According to LAK, CuAl [R-3m] has an average DOS within approximately ±0.2 eV of the Fermi level of 0.324 states/eV per atom.
As measured, KCl (Fm-3m) has a = 6.293 Å (sylvite) and a density of 1.99 g/cm³ (sylvite, specific gravity). According to DFT-PBE, rock-salt KCl [Fm-3m] has a lattice parameter along the a axis of 6.379 Å, a crystal density of 1.907 g/cm³ and a mean nearest-neighbor separation of 3.190 Å.
At the DFT-r2SCAN level, Mg<sub>2</sub>Cd<sub>2</sub>Se<sub>3</sub>Te [P3m1] shows a computed smallest valence-to-conduction band gap at the same k-point of 1.495 eV.
According to DFT-r2SCAN, ZrVF<sub>6</sub> [Fm-3m] (remark: doubtful) has a computed electronic band gap of 1.7 eV.